Computed values

Within HSE06 hybrid DFT, the (N$_{\mathrm{O}}$ + Nb$_{\mathrm{Hf}}$) complex in monoclinic HfO$_2$ [P2$_1$/c, #14] (charge +1, spin 1/2, on the O site with 3 Hf at a mean 2.08 Å, about C1 symmetry, nucleus: O with 1 Nb at 1.92 Å and 2 Hf at 2.15 to 2.23 Å, 2.65 Å from the atom with the most spin) (remark: this charge is never the stable one) is found to have a ¹⁷O hyperfine coupling (A$_{xx}$ + A$_{yy}$ + A$_{zz}$)/3 of -15.6 MHz, an anisotropic part b of the ¹⁷O hyperfine interaction (A∥ = a$_{iso}$ + 2b) of -11.6 MHz, a ¹⁷O nuclear quadrupole coupling e²Qq/h of -1.45 MHz, a η$_Q$ of 0.86, a N↑ − N↓ in the atom's Voronoi cell of 0.068 electrons and a s contribution to the site's PAW-sphere spin magnetisation of 0.002 electrons. The (Mg$_{\mathrm{Al}}$ + Cu$_{\mathrm{i}}$) complex in α-Al$_2$O$_3$ (charge -1, spin 1/2, about C3 symmetry, nucleus: O with 4 Al at 1.92 to 2.05 Å and 1 Cu at 2.18 Å, 3.9 Å from the atom with the most spin, mean of 3 alike) was studied in PBEsol on HSE06 geometries (remark: this charge is never the stable one), where its ¹⁷O hyperfine coupling (A$_{xx}$ + A$_{yy}$ + A$_{zz}$)/3 equals -19.9 MHz, its anisotropic part b of the ¹⁷O hyperfine interaction (A∥ = a$_{iso}$ + 2b) equals -0.87 MHz, its ¹⁷O nuclear quadrupole coupling e²Qq/h equals 1.63 MHz and its N↑ − N↓ in the atom's Voronoi cell equals 0.008 electrons.